{"compound": "orthorhombic V6NiPt3", "space_group": "#38", "method": "SOGGA", "remark": "doubtful: a label or description may not fit the structure that was computed", "mixing energy relative to V3Ni2 and V3Pt2 in the I4/mmm structure [meV per atom]": 1.046}